DFT results

## Ba6Ni5O15 (space group R32)
DFT-PBEsol results
largest local magnetic moment (spin contribution): 1.510 Bohr magnetons

## ZrPtCuAl (110) (space group F-43m), 6.7-Å-thick slab
PET-OMAD-S (machine-learned potential) results
γ_surf: 1.57 J/m²

## NbTeBr3 (space group P2/c), neutral Br vacancy (site 1 of 3), 40-atom cell
HSE06+D3(BJ) results
calculated largest eigenvalue gap in the neighborhood of the Fermi level: 1.150 eV
calculated E_LUMO − E_HOMO: 1.150 eV
total spin moment per cell: 1 Bohr magnetons
largest local magnetic moment (spin contribution): 0.824 Bohr magnetons

## CoPt3Ni2Si6 (space group P4mm), substitutional lithium on the nickel site (site 1 of 2), 1/8 substitution
DFT (r2SCAN) results
ΔE_sub: 1.52 eV

## Nb3Ni (space group Pm-3n)
DFT (r2SCAN) results
ρ: 8.599 g/cm^3
mean NN distance: 2.610 angstrom
unit-cell parameter a: 5.070 angstrom
average nearest-neighbor distance around Nb (CN = 14): 2.946 angstrom

## ordered Cs0.5Rb0.5AuS2 (space group P4/m)
DFT (LDA) results
θ_D from elastic constants: 182.4 K

## Ni2Al9 (space group P21/c), substitutional mercury on the aluminum site (site 5 of 5), 1/36 substitution
DFT (r2SCAN) results
DOS near E_F (about ±0.4 eV): 0.305 states/eV per atom

## copper(I) hexafluoroantimonate (CuSbF6) (space group Fm-3m), neutral interstitial copper, pure-element reservoirs, 32-atom supercell
SevenNet-l3i5 (machine-learned potential) results
E_form: 1.64 eV